We ran r2SCAN on rhombohedral Ni₉Mg₂Pr in R-3m, No. 166 and found that its net moment of the non-4f electrons is 3.24 μB per formula unit, its magnetization excluding 4f moments is 0.24 T and its percentage spin polarisation at E_F without 4f moments is -51.
We ran r2SCAN+U on tetragonal Cu₃DyPb₂Sr₂O₈ in P4/mmm, No. 123 and found that its net moment of the non-4f electrons is 0.00 μB per formula unit.
We ran r2SCAN on orthorhombic Rh₃Nd₂Ge₅ in Ibam, No. 72 and found that its net moment of the non-4f electrons is 0.00 μB per formula unit.
When orthorhombic FePrSb₃ in Pbcm, No. 57 is calculated with r2SCAN, the net moment of the non-4f electrons is 0.00 μB per formula unit.
We ran r2SCAN on Er2Co2Al in Immm and found that its net moment of the non-4f electrons is 0.00 μB per formula unit.
We ran r2SCAN on orthorhombic Co₃Tb₂Si₅ in Ibam, No. 72 and found that its net moment of the non-4f electrons is 0.62 μB per formula unit, its magnetization excluding 4f moments is 0.049 T and its percentage spin polarisation at E_F without 4f moments is -8.
We ran r2SCAN+rVV10 on rhombohedral UTm₃K₃S₈ in R-3m, No. 166 and found that its net moment of the non-4f electrons is 0.00 μB per formula unit.
We ran r2SCAN on rhombohedral BiPm₆O₁₂ in R-3, No. 148 (remark: 4f levels left out) and found that its net moment of the non-4f electrons is 1 μB per formula unit, its magnetization excluding 4f moments is 0.040 T and its percentage spin polarisation at E_F without 4f moments is -100.
We ran r2SCAN on tetragonal Al₈Fe₄Tb in I4/mmm, No. 139 and found that its net moment of the non-4f electrons is 7.07 μB per formula unit, its magnetization excluding 4f moments is 0.43 T and its percentage spin polarisation at E_F without 4f moments is -45.
When hexagonal Ga₃CoDy₈ in P6₃mc, No. 186 is calculated with r2SCAN, the net moment of the non-4f electrons is 0.00 μB per formula unit.
We ran r2SCAN on orthorhombic Sn₄Mn₄Sm₃ in Immm, No. 71 and found that its net moment of the non-4f electrons is 0.00 μB per formula unit.
When cubic AuNi₄Dy in F-43m, No. 216 is calculated with r2SCAN, the net moment of the non-4f electrons is 1.37 μB per formula unit, the magnetization excluding 4f moments is 0.19 T and the percentage spin polarisation at E_F without 4f moments is -70.
When monoclinic Fe₃Tb₄B₆ in C2/m, No. 12 is calculated with r2SCAN, the net moment of the non-4f electrons is 0.00 μB per formula unit.
We ran r2SCAN on cubic Ni₄MgNd in F-43m, No. 216 and found that its net moment of the non-4f electrons is 0.65 μB per formula unit, its magnetization excluding 4f moments is 0.087 T and its percentage spin polarisation at E_F without 4f moments is -49.
When monoclinic CuTm₂B₄O₁₀ in P2₁/c, No. 14 is calculated with r2SCAN+U, the net moment of the non-4f electrons is 1 μB per formula unit and the magnetization excluding 4f moments is 0.078 T.
We ran r2SCAN on PrCrGe3 in P63/mmc and found that its net moment of the non-4f electrons is 0.00 μB per formula unit.
When Pr2Bi in I4/mmm is calculated with r2SCAN+rVV10, the net moment of the non-4f electrons is 0.79 μB per formula unit, the magnetization excluding 4f moments is 0.094 T and the percentage spin polarisation at E_F without 4f moments is -33.
When Rb4DyU3S8 in R-3m is calculated with r2SCAN+rVV10 (remark: 4f levels left out), the net moment of the non-4f electrons is 9 μB per formula unit, the magnetization excluding 4f moments is 0.23 T and the percentage spin polarisation at E_F without 4f moments is 100.
When monoclinic OsPr₂NaO₆ in P2₁/c, No. 14 is calculated with r2SCAN, the net moment of the non-4f electrons is 0.00 μB per formula unit.
When cubic Os₆Nd₄O₁₉ in I23, No. 197 is calculated with r2SCAN, the net moment of the non-4f electrons is 2 μB per formula unit and the magnetization excluding 4f moments is 0.065 T.
When tetragonal FeSmSi in P4/nmm, No. 129 is calculated with r2SCAN, the net moment of the non-4f electrons is 0.00 μB per formula unit.
We ran r2SCAN+U on cubic Fe₄Cu₃HoO₁₂ in Im-3, No. 204 and found that its net moment of the non-4f electrons is 0.00 μB per formula unit.
When cubic RuPrBa₂O₆ in Fm-3m, No. 225 is calculated with r2SCAN, the net moment of the non-4f electrons is 0.00 μB per formula unit.
We ran r2SCAN+rVV10 on triclinic CoEr₆Br₁₀ in P-1, No. 2 and found that its net moment of the non-4f electrons is 1 μB per formula unit and its magnetization excluding 4f moments is 0.024 T.